Computed values

In4Ga3Sb7 (R3), Se substituting for Sb (site 2 of 3), 1 in 14 by optB88-vdW (remark: doubtful: it includes the strain energy of another functional's geometry) → substitution energy -0.61 eV
TaVO5 (No. 62), vanadium-site tin, substitution level 1/4 by r2SCAN (remark: doubtful) → substitution energy 6.43 eV